PBEsol ΔSCF on r²SCAN+rVV10 geometries predicts that a surface Mo atom (bonded to 10 Mo, and to Cl of the adsorbate; 0.1 Å above the adsorbate-free surface's top heavy atom; one of 3 alike) beside intact adsorbed SiCl4 on bare Mo(110) (coverage 0.89 per nm²) (remark: its lab check passed, but had no case like this; at best metastable, as a reacted form is lower) has a Mo 3d5/2 core-level binding energy relative to EF (calibrated against one experimental peak) of 227.73 eV and a ΔBE(Mo 3d5/2) vs. the substrate peak of -0.17 eV.